Computed values

Bi2Pd in I4/mmm, -2.4% uniaxial strain along [110]
functional: DFT (LDA)
remark: without LO-TO splitting
top optical phonon: 112 cm⁻¹

Bi2Mg2Ba in P-3m1, -3% biaxial strain in the (0001) plane
functional: DFT (PBE)
remark: without LO-TO splitting
top optical phonon: 224 cm⁻¹